## MgCr2S4 (C2/m)
r²SCAN results
magnetic moment per atom: 0.00 Bohr magnetons per atom

## Tl3S2 (P21)
r²SCAN+rVV10 results
magnetic moment per atom: 0.00 Bohr magnetons per atom